Computed values

- (100) face of bare copper, ordered monolayer of the sulfonic acid C12H26O3S (R-SO3H → RSO3* + ½ H2, R = dodecyl), 4.51 molecules per nm², 2 per cell: rev-vdW-DF2 number of gauche defects in the tails 0 per cell, number of adsorbate–surface bonds averaged over the molecules 3 per molecule, mean molecule–substrate oxygen–copper bond distance 2.11 Å
- bare α-Al2O3(0001), ordered monolayer of the phosphonic acid C8H19O3P (R-PO(OH)2 → RPO3H* + H*, R = octyl, H* on a surface anion), 5.11 molecules per nm², 1 per cell: rev-vdW-DF2 (remark: protons moved, so the layer isn't quite the equation's product; includes a rearrangement of the surface) number of gauche defects in the tails 0 per cell, number of adsorbate–surface bonds averaged over the molecules 3 per molecule, mean molecule–substrate oxygen–aluminum bond distance 1.84 Å